First-principles data

Formula; Symmetry; System; Method; Result
TiNb3CN3; P3m1; -3.6% uniaxial strain along [11-20]; DFT-r2SCAN; "average DOS within approximately ±0.2 eV of the Fermi level 0.385 states/eV per atom; strain energy 13.98 meV per atom; uniaxial stress (tension positive) -12.04 GPa"
WAlO4; Cmmm, orthorhombic; -; DFT (LDA); average DOS within approximately ±0.2 eV of the Fermi level 0.208 states/eV per atom
NiInSn; F-43m; -; DFT (LDA); "average DOS within approximately ±0.2 eV of the Fermi level 0.344 states/eV per atom; mean magnitude of the group velocity on the Fermi surface 9.843 10⁵ m/s"
CaIrAl4Si2; P4/mmm; +3.6% shear strain between [100] and [001]; HSE12; average DOS within approximately ±0.2 eV of the Fermi level 0.129 states/eV per atom
La2Sc4Bi2S; Cm, monoclinic; -; HSE12s; average DOS within approximately ±0.2 eV of the Fermi level 0.757 states/eV per atom
ZrV2C2; Immm, orthorhombic; -; SCAN+rVV10; average DOS within approximately ±0.2 eV of the Fermi level 0.366 states/eV per atom
Hg2ZnSb2; P3m1, trigonal; -; DFT (LDA); average DOS within approximately ±0.2 eV of the Fermi level 0.438 states/eV per atom
InAlPSb; P21/m; -1% biaxial strain in the (001) plane; HSE12s; "average DOS within approximately ±0.2 eV of the Fermi level 0.223 states/eV per atom; strain energy 1.698 meV per atom; average of the two in-plane principal stresses (tension taken as positive) -1.131 GPa"
UFeGa; P-62m, hexagonal; -; AM05; "average DOS within approximately ±0.2 eV of the Fermi level 1.653 states/eV per atom; spin polarization P close to the Fermi level 13.48 %; largest atomic spin magnetic moment 0.312 Bohr magnetons"
Ni3P2; P-4m2, tetragonal; +3% uniaxial strain along [100], other dimensions held; optB88-vdW; average DOS within approximately ±0.2 eV of the Fermi level 0.767 states/eV per atom
ZrTiGe; P-62m, hexagonal; at 5 GPa; vdW-DF2; average DOS within approximately ±0.2 eV of the Fermi level 0.712 states/eV per atom
NbMoN2; R-3m, rhombohedral; -; WC; "average DOS within approximately ±0.2 eV of the Fermi level 0.681 states/eV per atom; mean magnitude of the group velocity on the Fermi surface 5.230 10⁵ m/s"